| crystal | space group | theory | bulk modulus B [GPa] |
|---|---|---|---|
| Nb-Mo-Rh compound Nb4MoRh5 | Pmmm, No. 47 | r2SCAN | 245 |
| Ti3Cu2Zn3 | Immm | r2SCAN | 125 |
| Ca-Au-Zn-In compound CaAu2Zn2In | P-3m1, No. 164 | r2SCAN | 70 |
| CaPt2AlGe | P4/nmm | r2SCAN | 112 |
| dysprosium copper germanide Dy3Cu4Ge4 | Immm, No. 71 | r2SCAN | 109 |
| Y4GeSbSe2 | P2/m, No. 10 | r²SCAN+rVV10 | 73 |
| Ti2Fe2RhIrAl2 | P-4m2, No. 115 | r2SCAN | 221 |
| Hf2PdPtSn2 | Pm | r2SCAN | 143 |
| La2WO6 | P21/c | r2SCAN | 68 |
| divanadium carbide (V2C) | P-3m1, No. 164 | r2SCAN | 237 |
| zirconium palladium silicide ZrPd6Si4 | P-6m2, No. 187 | r2SCAN | 185 |
| Nb-Ru-Ir compound Nb2RuIr | P4/mmm, No. 123 | r2SCAN | 258 |
| Cr2As3 | C2/m | r2SCAN | 85 |
| Li-Zr-Co-Sn compound LiZrCoSn | F-43m, No. 216 | r2SCAN | 127 |
| KSb(PO4)2 | R-3, No. 148 | r2SCAN | 29 |
| Li2AuTl | F-43m | r2SCAN | 54 |
| La-Mg-Ni compound La3MgNi2 | P4/mmm, No. 123 | r2SCAN | 49 |
| KBeCl3 | C2/m | r²SCAN+rVV10 | 19 |
| CsAg(NO3)2 | C2/m, No. 12 | r2SCAN | 22 |
| scandium niobium nitride Sc5NbN6 | C2/m, No. 12 | r2SCAN | 233 |
| Mn-Pd compound Mn7Pd9 | I4/mmm, No. 139 | r2SCAN | 146 |
| NaCrGe2O6 | C2/c | r²SCAN+U | 100 |
| lanthanum magnesium arsenide LaMg3As3 | R-3, No. 148 | r²SCAN+rVV10 | 57 |
| Sc-Pt-Ag-In compound Sc4PtAg2In | R-3m, No. 166 | r2SCAN | 96 |